Calculated properties

α-cristobalite SiO2(101) terminated by 4.9 non-geminal single silanol groups per nm², reaction O-ZrCl3* + H2O + H2O → O-ZrCl2(OH)* + HCl + H2O (co-reactant's ligand exchange; following O-H* + ZrCl4 → O-ZrCl3* + HCl; the grafted Zr is bonded to one O and one OH of the surface), 1.63 nm² simulation cell
functional: ωB97M-V//r2SCAN+rVV10
remark: not checked against measurements
co-adsorption energy of both molecules before reaction, negative if bound: -1.80 eV
energy of reaction between isolated reactants and isolated products: 0.22 eV
pre-desorption reaction energy, from separated reactants to adsorbed products: -0.59 eV
E_des (both gaseous products together): 0.81 eV